Pb3Li8 (R-3m), r2SCAN structure
functional: r²SCAN + SOC + Boltzmann transport with a constant mean free path
remark: the same calculation in r2SCAN missed its lab check; so anisotropic that a polycrystal's value can lie far from the mean
low-field Hall coefficient R_0 for H ∥ a at T = 295 K: -0.965 ×10⁻¹⁰ m³/C
ordinary part of the weak-field Hall coefficient at 295 K for H//c (R_H < 0 if electron-like): 5.11 ×10⁻¹⁰ m³/C
ordinary R_H at 295 K (low-field limit, directional average, negative if electron-like): 1.06 ×10⁻¹⁰ m³/C

the gas-phase dissociative electron attachment e⁻ + Mg(NH2)(NEt2) → Mg(NH2) + NEt2⁻
functional: B2GP-PLYP-D3(BJ)//ωB97X-D3(BJ)
remark: not checked against measurements
thermodynamic energy threshold E_thr at 0 K: 2.37 eV

bare Ru(0001), reaction Ru(EtCp)2 → C14H17Ru* + H* (by C-H scission; Ru(EtCp)2 = bis(ethylcyclopentadienyl)ruthenium) at a full inhibitor layer of acetic acid (bound by AcOH → C2H3O2* + ½ H2; 7.6 per nm²), less one molecule per cell,, 1.57 nm² cell
functional: rev-vdW-DF2//r²SCAN+rVV10
remark: not checked against measurements
ΔE_TS (vs. separated reactants): 0.81 eV
transition-state energy relative to the adsorbed state: 1.33 eV
change in transition-state energy on inhibition, inhibited minus uninhibited, most favourable site on each surface: 2.64 eV
energy change of reaction from isolated reactants to adsorbed products: 0.27 eV

Si dangling bond (backed by two N and one O) with added F near the interface of Si2N2O on Si(001), 3.4 Å into the amorphous Si2N2O from interface 2
functional: DFT-HSE06
remark: one site in one model; the site was built around H, so may be tight; a lower structure may be missing; not checked against measurements
fluorine binding energy (positive when bound, relative to the free atom) for a charge-conserving reaction at q = 0: 5.84 eV
F binding energy with respect to the isolated atom, Fermi energy at the valence-band edge of Si (positive if binding is favourable): 4.06 eV
BE relative to gas-phase atomic F (E_F = (E_C + E_V)/2 of Si, positive = favorable binding): 4.62 eV
binding energy relative to an isolated F atom with the Fermi level at the Si conduction band minimum (positive = bound): 5.18 eV

Si(100)(2×1) with two H atoms per dimer (one on each Si), etch step (*Si)2(*SiH)CH + HCl(g) → (*Si)(*SiH)CH2 + *SiCl (HCl breaking the C-Si back bond; C in place of the reacting Si atom), 1.18 nm² cell
functional: RPBE//r²SCAN+rVV10
remark: not checked against measurements
pre-reaction adsorption energy (negative = favorable): 0.12 eV
reaction energy from separated reactants to product: 0.34 eV

isolated O⁰–Co⁰ atom pair, lowest electronic state found, relative to the separate atoms
functional: scalar-relativistic ωB97M-V
remark: not checked against measurements
potential energy of interaction with the atoms 0.125 Å apart: 10452.9 eV
potential energy of interaction with the atoms 0.15 Å apart: 7561.9 eV
potential energy of interaction with the atoms 0.2 Å apart: 4287.7 eV
potential energy of interaction with the atoms 0.25 Å apart: 2649.6 eV
potential energy of interaction with the atoms 0.3 Å apart: 1758.5 eV
potential energy of interaction with the atoms 0.35 Å apart: 1226.5 eV

α-quartz SiO2, Ga_Si-N_O associate, charge -1, spin 1/2, about C1 symmetry, nucleus: O with 1 Si at 1.58 Å and 1 Ga at 1.81 Å, 2.98 Å from the atom with the most spin
functional: PBEsol on HSE06 geometries
isotropic hyperfine parameter a for ¹⁷O: -0.19 MHz
¹⁷O axial hyperfine parameter b with A∥ = a + 2b: -2.12 MHz
quadrupolar coupling constant χ of oxygen-17: -4.28 MHz
net spin within the atom's Voronoi cell: 0.011 electrons

isolated F⁰–As⁰ atom pair, lowest electronic state found, relative to the separate atoms
functional: scalar-relativistic CCSD(T)
remark: not checked against measurements
potential energy of interaction with the atoms 0.5 Å apart: 599.9 eV
potential energy of interaction with the atoms 0.6 Å apart: 343.7 eV
potential energy of interaction with the atoms 0.7 Å apart: 208.2 eV
potential energy of interaction with the atoms 0.8 Å apart: 122.6 eV
potential energy of interaction with the atoms 0.9 Å apart: 69.54 eV
potential energy of interaction with the atoms 1 Å apart: 37.82 eV

β-Si3N4(0001) surface terminated with 6.0 NH2 and 6.0 NH per nm², band of the antisymmetric deformation of CH3 bonded to O (6 modes per cell) at the reacting site after the step N-H* + Hf(OMe)4 → N-Hf(OMe)3* + MeOH, 1.5 nm² cell
functional: rev-vdW-DF2
remark: not checked against measurements; the product may have lower forms
infrared band strength per cell for out-of-plane polarisation: 3.9 km/mol

lanthanum-doped HfO2 in the polar Pca2_1 phase, La on 12.5% of cation sites with compensating V_O on 3.12% of O sites, stress-free, one quasi-random Hf28La4O62 cell
functional: DFT-HSE06
remark: not checked against measurements; the polar phase is strongly distorted
a lattice parameter: 5.288 Å
b-axis lattice parameter: 5.110 Å
cell length c: 5.159 Å

Co at the Σ13 (431)[-111] STGB in fcc Cu, most stable site, one solute atom per 0.98 nm²
functional: DFT-r2SCAN
nearest Cu neighbor distance of the Co solute: 2.44 Å
atoms-in-molecules (AIM) charge of the Co solute atom: 0.25 e
atomic magnetic moment of the Co solute, Hirshfeld partitioning: 1.93 μ_B
Voronoi cell volume of the Co solute: 12.9 Å^3

La/Nb co-substituted HfO2 (monoclinic, P21/c) with cation fractions of 3.12% and 3.12%, respectively, stress-free, one quasi-random Hf30LaNbO64 cell
functional: r²SCAN+rVV10
mean BEC of La: 4.30 e
mean BEC of Hf: 5.16 e
mean BEC of Nb: 6.15 e
mean BEC of O: -2.58 e